Calculated properties

DFT-HSE06 run on C9H9CuNO2S [P-1, triclinic] finished: sizes of the largest moments within atomic spheres (Cu) = 0.64 μB
DFT-HSE06 run on Na4Ni(P2O7)F2 [Imma] finished: sizes of the largest moments within atomic spheres (Ni) = 1.73 μB
DFT-HSE06 run on ZnNiTiO(PO4)2 [Pnma, orthorhombic] finished: sizes of the largest moments within atomic spheres (Ni) = 1.72 μB
DFT-HSE06 run on AlUTiO6 [P-31c, trigonal] finished: sizes of the largest moments within atomic spheres (U) = 0.91 μB
DFT-HSE06 run on Tutton salt Rb2Cu(SO4)2·6H2O finished: sizes of the largest moments within atomic spheres (Cu) = 0.81 μB
DFT-HSE06 run on C10H12Cl2CuO6 [C2/c, monoclinic] finished: sizes of the largest moments within atomic spheres (Cu) = 0.80 μB
DFT-HSE06 run on Na2Li3CoO4 [Pnnm, orthorhombic] finished: sizes of the largest moments within atomic spheres (Co) = 2.85 μB, sizes of the largest moments within atomic spheres (O) = 0.21 μB
DFT-HSE06 run on Ba2AcUO6 [P21/c, monoclinic] finished: sizes of the largest moments within atomic spheres (U) = 0.89 μB
DFT-HSE06 run on dichromium pentoxide (Cr2O5) [Cmcm, orthorhombic] finished: sizes of the largest moments within atomic spheres (Cr) = 0.78 μB, sizes of the largest moments within atomic spheres (O) = 0.15 μB
DFT-HSE06 run on Tb2CuGe4O12 [P-1, triclinic] (remark: 4f moments left out) finished: sizes of the largest moments within atomic spheres (Cu) = 0.77 μB
DFT-HSE06 run on Fe2Pt2O7 [Fd-3m, cubic] finished: sizes of the largest moments within atomic spheres (Fe) = 4.12 μB, sizes of the largest moments within atomic spheres (O) = 0.12 μB
DFT-HSE06 run on Rb3Ag2HAs4O14 [P-1, triclinic] finished: sizes of the largest moments within atomic spheres (Ag) = 0.53 μB
DFT-HSE06 run on KTiS2 [R-3m] finished: sizes of the largest moments within atomic spheres (Ti) = 0.82 μB
DFT-HSE06 run on CeMnO(AsO4) [C2/c, monoclinic] finished: sizes of the largest moments within atomic spheres (Mn) = 3.91 μB, sizes of the largest moments within atomic spheres (Ce) = 0.94 μB
DFT-HSE06 run on orthorhombic rhenium dioxide finished: sizes of the largest moments within atomic spheres (Re) = 0.50 μB
DFT-HSE06 run on cesium hexachloroiridate(IV) (Cs2IrCl6) [Fm-3m, cubic] finished: sizes of the largest moments within atomic spheres (Ir) = 0.62 μB
DFT-HSE06 run on CaFeO2Cl [C2/m, monoclinic] finished: sizes of the largest moments within atomic spheres (Fe) = 3.86 μB, sizes of the largest moments within atomic spheres (O) = 0.11 μB
DFT-HSE06 run on Li6CrCl8 [I4/mmm, tetragonal] finished: sizes of the largest moments within atomic spheres (Cr) = 3.47 μB
DFT-HSE06 run on KHg2MnBr8 [P-1] finished: sizes of the largest moments within atomic spheres (Mn) = 3.95 μB
DFT-HSE06 run on Ce3UO8 [R-3m, rhombohedral] finished: sizes of the largest moments within atomic spheres (U) = 0.87 μB, sizes of the largest moments within atomic spheres (Ce) = 0.49 μB
DFT-HSE06 run on CsFe(SO4)2 [P-3] finished: sizes of the largest moments within atomic spheres (Fe) = 4.12 μB
DFT-HSE06 run on MgFeAlO4 [Imma, orthorhombic] finished: sizes of the largest moments within atomic spheres (Fe) = 3.85 μB, sizes of the largest moments within atomic spheres (O) = 0.16 μB
DFT-HSE06 run on Ba3Fe2TiO9 [P-3m1, trigonal] finished: sizes of the largest moments within atomic spheres (Fe) = 3.62 μB
DFT-HSE06 run on AgBi2PdO6 [R3, rhombohedral] finished: sizes of the largest moments within atomic spheres (O) = 0.17 μB